DFT results

the gas-phase ion-pair formation e⁻ + Si(iPr)F3 → Si(iPr)F2⁺ + F⁻ + e⁻ by CCSD(T)//ωB97X-D3(BJ) (remark: not checked against measurements) => thermochemical threshold energy at 0 K 11.14 eV
reaction NH3* + Cl* → NH2* + HCl* on Mo/Si-terminated tetragonal MoSi2(110) by RPBE//rev-vdW-DF2 (remark: not checked against measurements) => reaction energy (each species adsorbed separately) 1.37 eV
bare Mo(110), reaction [O]* + MoCl5 → Cl* + [O]MoCl4 at a full inhibitor layer of butanoic acid (bound by nPrCOOH → C4H7O* + O* + ½ H2; 3.9 per nm²), 1.54 nm² cell by r2SCAN+rVV10 (remark: not checked against measurements; the adsorbed precursor is ionized, so this holds only at about one per cell) => activation barrier (from the adsorbed state) 0.61 eV
C2H2_ad → CHC_ad + H_ad on RhSi(011) (MnP-type, Si-terminated, axes b < a < c) by r2SCAN+rVV10//rev-vdW-DF2 (remark: not checked against measurements) => reaction energy (each species adsorbed separately) 0.68 eV